{"formula": "P21/c MoO2(10-1) on P63mc MgTe(10-10)", "xc": "r²SCAN+rVV10", "minimum distance across the interface d_min [Å]": 1.92, "interfacial dipole [eV]": -0.844}
{"formula": "fcc Rh (110) on a trigonal Ta₂C (0001) substrate, lattice match 2", "xc": "r²SCAN+rVV10", "work of separation (WoS) [J/m2]": 6.21, "minimum distance across the interface d_min [Å]": 2.50, "contact potential difference V_CPD [eV]": -0.519}